| Formula | Case | Theory | Remark | Result |
|---|---|---|---|---|
| bare Ge(001)-2×1 surface | reaction P(SiH3)3(g) → P(SiH3)2* + SiH3* (dissociative adsorption; the two halves go to facing atoms of two dimer rows) at whichever two nearby dimer atoms give the lowest path (bare Ge and bare Ge), 2.56 nm² simulation cell | transition-state theory on HSE06-D3(BJ)//r2SCAN+rVV10 | r2SCAN+rVV10 missed its lab check on barriers | log10[k(300 °C)/s⁻¹], starting from the adsorbed state 9.3; log10[k(400 °C)/s⁻¹], starting from the adsorbed state 9.7; log10[k(500 °C)/s⁻¹], starting from the adsorbed state 9.9 |
| otherwise chlorine-terminated Si(001)-2×1 surface | reaction F* + H* → HF(g) (recombinative desorption) at the two atoms of one dimer (Si-F and Si-H), computational cell spanning 2.36 nm^2 | transition-state theory on RPBE//r2SCAN+rVV10 | r2SCAN+rVV10 missed its lab check on barriers; the products lie above the transition state; the saddle may be that of another motion | log_10 of the elementary rate constant k in s⁻¹ for passage over the barrier at T = 400 °C -5.4; log_10 of the elementary rate constant k in s⁻¹ for passage over the barrier at T = 600 °C -0.8; log_10 of the elementary rate constant k in s⁻¹ for passage over the barrier at T = 800 °C 2.0; log_10 of the elementary rate constant k in s⁻¹ for passage over the barrier at T = 1000 °C 4.0 |
| amorphous SiO2 with 1.4 free OH per nm² | etch step (*O)Si(OH)3 + H2O(g) + H2O(g) → *OH + H2O(g) + Si(OH)4(g) (H2O breaking the last Si-O back bond, with a second H2O as the proton's relay; once the site has reacted with 2 H2O), at the Si that starts bonded to O at 1.62, O at 1.63, O at 1.63 and O at 1.64 Å, whose 1.64 Å bond breaks, 1.45 nm² cell | transition-state theory on RPBE//r2SCAN+rVV10 | r2SCAN+rVV10 missed its lab check on barriers; a higher saddle may lie on the way; one patch of a glass that a learned potential made; one site of one small amorphous model; the barrier may be largely the molecule's release from another site; the surface is metastable, as it has a lower form | log base 10 of the per-second reaction rate constant of the adsorbed species at 25 °C -20.8; log base 10 of the per-second reaction rate constant of the adsorbed species at 250 °C -6.2; log base 10 of the per-second reaction rate constant of the adsorbed species at 600 °C 1.5 |
| β-Si3N4(0001) with 6.0 OH and 6.0 NH per nm² | reaction O-H* + ZnEt2 → O-ZnEt* + C2H6 (first ligand exchange), 1.50 nm² cell | transition-state theory on ωB97M-V//r2SCAN+rVV10 | r2SCAN+rVV10 missed its lab check on barriers | log10[k(100 °C)/s⁻¹], starting from the adsorbed state 1.1; log10[k(200 °C)/s⁻¹], starting from the adsorbed state 3.6; log10[k(300 °C)/s⁻¹], starting from the adsorbed state 5.2; log10[k(400 °C)/s⁻¹], starting from the adsorbed state 6.4 |
| hydrogen-passivated Si0.5Ge0.5(100)-2×1 surface with a single H bonded to every dimer atom | etch step (*GeH)(*Si)2Si(OH) + H2O(g) + H2O(g) → (*GeH)(*Si)Si(OH)2 + *SiH + H2O(g) (H2O breaking the Si-Si back bond, with a second H2O as the proton's relay), silicon atom with starting bonds of 1.66 Å to oxygen, 2.35 and 2.36 Å to silicon and 2.47 Å to germanium, losing the 2.36 Å bond, 1.22 nm² simulation cell | transition-state theory on r2SCAN+rVV10 | this method missed its lab check on barriers; one random arrangement of the alloy | log base 10 of the per-second reaction rate constant of the adsorbed species at 25 °C -12.7; log base 10 of the per-second reaction rate constant of the adsorbed species at 250 °C -2.6; log base 10 of the per-second reaction rate constant of the adsorbed species at 600 °C 2.7 |
| hydroxylated α-Al2O3(0001) with 15.3 bridging OH per nm² | reaction O-H* + GeH4 → O-GeH3* + H2 (first ligand exchange), computational cell spanning 1.37 nm^2 | transition-state theory on r2SCAN+rVV10 | this method missed its lab check on barriers | base-10 log of the elementary-step rate constant, in s⁻¹, from the adsorbed initial state at 300 °C -6.6; base-10 log of the elementary-step rate constant, in s⁻¹, from the adsorbed initial state at 400 °C -4.0 |
| Rh(111) surface, no adsorbates or surface termination groups | reaction NH2* → NH* + H* (ligand's decomposition on a metal; following NH3 → NH2* + H), 0.99 nm² simulation cell | transition-state theory on RPBE//r2SCAN+rVV10 | not checked against measurements; its electronic state is in doubt; r2SCAN+rVV10's magnetism here may be an artefact | log10 of the rate coefficient for crossing the barrier, in s⁻¹, at 100 °C 1.0; log10 of the rate coefficient for crossing the barrier, in s⁻¹, at 200 °C 3.6; log10 of the rate coefficient for crossing the barrier, in s⁻¹, at 300 °C 5.3; log10 of the rate coefficient for crossing the barrier, in s⁻¹, at 400 °C 6.4 |